Computed values

We ran DFT-r2SCAN on the C-F pair, with C interstitial and F substituting off-center for Rh, in cubic rhodium metal (Rh) (space group Fm-3m, No. 225) (108-site supercell, 4.62 Å apart, sharing no host neighbours, C beside 6 Rh, F beside 3 Rh) and found that its displacement of F off the lattice site is 0.50 Å. When the C-F pair, with C interstitial and F substituting off-center for Ir, in cubic iridium (Ir) (space group Fm-3m, No. 225) (108-site supercell, 1.33 Å apart, sharing 3 host neighbours, C beside 3 Ir, F beside 12 Ir) is calculated with DFT-r2SCAN, the displacement of F off the lattice site is 0.12 Å.